CsMn2V2O7Cl (#28) by r2SCAN+U -> elastic constant (C11) 105 GPa, elastic constant (C12) 28.6 GPa, elastic constant (C13) 30.0 GPa, elastic constant (C22) 65.3 GPa, elastic constant (C23) 23.5 GPa, elastic constant (C33) 68.4 GPa
intermetallic V8Mo4Cr (#12) by DFT-r2SCAN -> width of hyperbolic range 0.00 eV, mean interband ε2 from 800 to 2500 nm 49
intermetallic ZrTi3In3 (#176) by DFT-r2SCAN -> net moment 0.05 μB per atom
BaAg2F8 (barium silver fluoride) (#97) by DFT-r2SCAN -> density 4.32 g/cm³